Calculated properties

Mg₂ZnO₃ [P4/nmm, #129], +3% uniaxial strain along [100], other dimensions held; rigid-ion Morse (force field); energy relative to the unstrained cell 7.742 meV/atom; uniaxial stress, positive in tension 8.507 GPa